[rev-vdW-DF2 on r2SCAN+rVV10 geometries] La2Si2O7 (amorphous), reaction La-O + NH3 → La-NH2 + H-O of one molecule with one La-O bond, for one 2.36 Å La–O bond chosen for its low-energy transition state, attacked La coordinated by 7 O, leaving O by 3 La, La–O–La angles 109° and 110° to that bond (remark: barely checked against measurements; a learned potential made the glass; other bonds change too; probably about 0.2 eV too low, to judge by coupled cluster on molecules; the search is unsure in glasses with a metal; the attacked bond doesn't fully break): energy of the transition state with respect to the separated reactants (free molecule and glass) = 0.39 eV, activation barrier ΔE‡ referenced to the molecule's most stable precursor state at the bond = 0.25 eV
[HSE06] interstitially incorporated H close to where the HfO2/SiO2 stack meets a strained Si0.75Ge0.25(001) layer pseudomorphic to Si, 3.7 Å into the Si0.75Ge0.25 from interface 1, the upper (001) face of Si0.75Ge0.25 against SiO2, bonded to 2 Si at charge +1, bonded to 1 Si at charge -1 (remark: one site in one model; this method missed its lab check): defect effective U parameter centered on charge state 0 = 0.02 eV
[r2SCAN+rVV10] monolayer H-MoTe2 on a polar monolayer of α-In2Se3, 2×2 on √3×√3 cells, rotated by 30°, the polar layer strained to fit, the polar layer's dipole away from H-MoTe2, which lies on its sixfold side (remark: not checked against measurements; rough, as the gap is nearly or fully closed; a negative gap means that bands overlap): calculated band gap = -0.01 eV
[r2SCAN+rVV10//rev-vdW-DF2] reaction Ni(acac)2(g) + 6 Zn(C2H5)2(g) → Ni(s) + 6 Zn(g) + 15 C2H4(g) + 4 CO(g) + 7 H2(g), acac: acetylacetonate (remark: this method missed its lab check, putting depositions too far uphill): electronic energy of reaction = 23.84 eV, Gibbs free energy of reaction at 200 °C and 1 bar partial pressure of each gas = 5.52 eV, Gibbs free energy of reaction at 300 °C and 1 bar partial pressure of each gas = 2.20 eV, Gibbs free energy of reaction at 400 °C and 1 bar partial pressure of each gas = -1.09 eV
[r2SCAN+rVV10] hydroxylated monoclinic ZrO2(-111) surface (4.5 bridging OH/nm²), C atom (bonded to 3 H and C) of intact adsorbed Si(nPr)(OMe)3, θ = 0.75 nm⁻² (remark: a bond of the surface opens): r(C-H) = 1.09 Å, C-C bond distance = 1.52 Å, height relative to the topmost heavy atom of the surface before adsorption = 4.6 Å
[PBEsol on HSE06 geometries] 4H-SiC (P63mc), Hg incorporated on the Si sublattice (Hg_Si), 4H host, -1 charge state, spin-1/2 center at the silicon h site, symmetry close to C1: total net spin on carbon atoms = 0.80 electrons, total net spin on mercury atoms = 0.11 electrons, total net spin on silicon atoms = 0.09 electrons
[r2SCAN with semicore states] amorphous gallium zinc oxide with an atomic Ga:Zn ratio of 1:1, no defects introduced (remark: such values missed their lab check; a learned potential made the glass): mean absolute C_Q(¹⁷O), avg. of 8 quenched samples = 4.23 MHz, smallest site-averaged ¹⁷O C_Q magnitude among 8 quenched models = 4.08 MHz, upper end of the range of mean ¹⁷O C_Q magnitudes across 8 quenched samples = 4.36 MHz, 1σ scatter of the mean absolute C_Q = e²qQ/h of ¹⁷O over 8 quenched samples = 0.09 MHz, average absolute ⁶⁷Zn quadrupole coupling constant C_Q over 8 quenched models = 22.6 MHz, minimum mean magnitude of the ⁶⁷Zn nuclear quadrupole coupling constant C_Q over 8 quenched samples = 20.7 MHz
[transition-state theory on r2SCAN+rVV10] GeSe2 (amorphous), reaction Se-Se + HBr → Se-Br + H-Se of one molecule with one Se-Se bond, at one typical 2.35 Å bond, attacked Se bonded to 1 Se and 1 Ge, leaving Se bonded to 1 Se and 1 Ge at 91° to the bond (remark: not checked against measurements; a learned potential made the glass; may be several orders of magnitude too high; no tunnelling or back reaction): log10 of the first-order rate constant in s⁻¹ at 25 °C for a molecule adjacent to the bond = -9.6
[r2SCAN molecular dynamics] Cl-terminated Si(100)-(2×1) with 3.4 Cl per nm² replaced by F, one impact of a neutral 25 eV Ar atom, incident at 0° to the surface normal, trajectory 1.55 Å from F (height 1.5 Å above the top) and 1.89 Å from a top-level Si, 0 K slab (remark: not checked against measurements; one trajectory, not a mean): reflected Ar kinetic energy = 1.16 eV, fraction of incident energy retained by the reflected Ar = 4.6 %, polar exit angle θf of scattered Ar, measured from the normal = 14 deg, scattering angle θ of reflected argon (from the direction of incidence) = 166 deg
[LDA on rescaled PBEsol geometries] cubic TiN (553) surface (Fm-3m), unreconstructed step, vicinal (111) with Ti-terminated terraces, lowest-energy edge in PBEsol at midway chemical potentials, least-coordinated atom Ti (3 neighbours), 0.67 extra N atoms per period compared with bulk and terraces (remark: not checked against measurements): surface energy σ (chemical potentials midway between the pure elements' limits) = 3.88 J/m^2
[r2SCAN + harmonic transition-state theory] additional O atom in a-Ru72B28, averaged over structural models, excluding tunneling (remark: not checked against measurements; a most stable site has a host atom moved to another place, and a lower one may have been missed; an unconverged hop may be higher; leaves out a cell with no converged saddle; for H in metallic glasses such barriers are mostly above the measured ones; a learned potential made the glass; may be off by several orders of magnitude): common logarithm of the diffusion coefficient D (m² s⁻¹) at 25 °C = -36.4, common logarithm of the diffusion coefficient D (m² s⁻¹) at 100 °C = -30.5, common logarithm of the diffusion coefficient D (m² s⁻¹) at 400 °C = -20.0
[HSE06] β-Si3N4, defect pair of B incorporated on the Si sublattice and Ti incorporated on the Si sublattice (B_Si–Ti_Si), charge 0, spin 1/2, about Cs symmetry, nucleus: N with 3 Si at 1.74 to 1.75 Å, 2.82 Å from the atom with the most spin, mean of 2 alike: ¹⁴N HFC principal value Aii (lowest in magnitude) = 1.16 MHz, ¹⁴N HFC principal value Aii (second largest in magnitude) = 1.19 MHz, largest-magnitude principal value of the ¹⁴N hyperfine tensor = 15.3 MHz, part of the ¹⁴N hyperfine constant a_iso due to core-electron spin polarization = -4.55 MHz
[r2SCAN+rVV10] α-AlF3(01-12) at its sixfold site, ligand transfer F* + SiCl(CH3)3 → Cl* + SiF(CH3)3, which hands Cl to a top Al atom (originally bonded to 6 F), 1.92 nm² cell (remark: this method missed its lab check on barriers; a higher saddle may lie on the way; a lower path may exist; the barrier may be largely the molecule's release from another site): intrinsic barrier from the adsorbed state = 1.95 eV, transition-state energy relative to the separated reactants = 0.80 eV, Ea,rev (from the adsorbed products) = 1.58 eV
[r2SCAN+rVV10] PtSSe-on-PtSe2 heterobilayer at a fractional upper-layer shift of 7/12 of the long unit-cell diagonal from the AbC CbA registry, PtSSe ordered S-Pt-Se bottom to top, bottom-up stacking notation with anions in capitals, lattice-matched by strain, the AbC AcB registry lies at 1/3 (remark: not checked against measurements): stacking energy ΔE_stack relative to the AbC AcB registry = 6.45 meV per unit cell, vertical separation between the closest atomic planes of neighboring layers = 2.949 Å, electrostatic potential difference (vacuum above minus vacuum below) = 470.2 mV
[PBE0-D3(BJ)/SMD//B3LYP-D4 with no outer waters] aqueous conversion of [Zr(C4H3O6)(OH)2(H2O)2]⁻ (distorted pentagonal bipyramidal, singlet, ligand bound by 1 alcohol O, 1 alcohol OH and 1 carboxyl O, protonated at coordinated alcohol O) to [Zr(C4H3O6)(OH)2(H2O)]⁻ (octahedral, singlet, ligand bound by 1 alcohol O and 2 carboxyl O, protonated at alcohol O), balanced by liquid water; ligand, in any protonation state: L-tartrate (remark: not checked against measurements): standard-state Gibbs free energy change (25 °C) = -21.4 kJ mol⁻¹
[PBEsol ΔSCF on r2SCAN+rVV10 geometries] bare monoclinic HfO2(001), N atom (in C6H16NSi; bonded to 2 C and Si) of reacted SiH3(NiPr2) (split into C6H16NSi (on Hf and O) and H (on Hf)), coverage 0.95 per nm² (remark: not checked against measurements; the surface is metastable, as it has a lower form; other products may be lower): ΔBE(N 1s) vs. N bonded to 2 C and Si in SiH3(NiPr2)(g) = 0.12 eV